Simulation summary

We ran r²SCAN+rVV10 on a polar o-phase (Pca21) Hf0.5Zr0.5O2 (001) film with 6 layers of metal ions and vacuum on both sides (polar axis c, Hf and Zr in alternate planes, with 2 × (O replaced by NH) on each face per 26 Å² cell, faces named by its polarization as cut) (remark: not checked against measurements; the film left that phase as it relaxed, and what it became depends on the search; sensitive to the arrangement of H; the k-mesh can miss a band edge) and found that its electron affinity (positive polarization face) is 1.37 eV and its P− surface electron affinity is 1.37 eV.